r²SCAN+rVV10 run on α-cristobalite SiO2(101) with single silanols (one OH per surface Si) at 4.9 per nm², reaction O-H* + AlEt3 → O-AlEt2* + C2H6 (first ligand exchange), 1.63 nm² cell finished: zero-point correction to the activation barrier (from the adsorbed state) = -0.10 eV, zero-point correction to the transition-state energy (relative to the separated reactants) = -0.05 eV, zero-point correction to the adsorption energy before reaction = 0.05 eV, zero-point correction to the reaction energy (from the separated reactants to the separated products) = 0.03 eV